First-principles data

sapphire (Al₂O₃), Be at the Al position, charge state +3, Be relaxed off-center / HSE / d(Be–O) for the nearest O atom among the neighbours of Be and of its original site: 1.56 angstrom / longitudinal spring constant between beryllium and its nearest oxygen atom among the neighbors of its relaxed and initial positions: 10.6 eV/Å² / Be–O distance for the 2nd nearest O atom among the neighbors of Be and of its initial site: 1.58 angstrom / Be–O stretching force constant for the 2nd nearest O atom among the neighbors of Be and of its initial site: 9.2 eV/Å² / interatomic distance from Be to its 3rd nearest O among the neighbours of Be and of its original site: 1.65 angstrom / Be–O stretching force constant for the 3rd nearest O among the neighbors of Be and of its initial site: 4.9 eV/Å²
baddeleyite-type HfO₂, Be at the Hf position, -2 charge state, Be relaxes to an interstitial-like position next to the vacated site / HSE / d(Be–O) for the 4th closest O atom among the neighbours of Be and of its initial site: 2.94 angstrom / stretching constant k(Be–O) for the 4th nearest O among atoms neighboring Be or its starting site: -1.1 eV/Å² / d(Be–O) for the 5th closest O atom among the neighbours of Be and of its initial site: 3.06 angstrom / stretching constant k(Be–O) for the 5th nearest O among atoms neighboring Be or its starting site: -1.2 eV/Å² / interatomic distance between Be and the 6th through 7th closest of the oxygen atoms adjacent to it or to its unrelaxed position: 3.08 angstrom / longitudinal spring constant between beryllium and its 6th through 7th nearest oxygen atoms among the neighbors of its relaxed and initial positions: -0.9 eV/Å²
ZnInGaO₄ in #160, Be at the Zn position, ordered approximant, zero net defect charge / GGA-PBEsol / shortest Be–O interatomic distance: 1.72 angstrom / k_stretch(Be–O) for the nearest O: 2.1 eV/Å² / Be–O distance (2nd to 4th nearest O atoms): 1.75 angstrom / radial force constant k_r between Be and each of the 2nd to 4th closest neighbouring O atoms: 1.1 eV/Å² / separation between beryllium and its 5th closest neighboring oxygen atom: 2.76 angstrom / Be–O stretching force constant for the 5th nearest O atom: -0.9 eV/Å²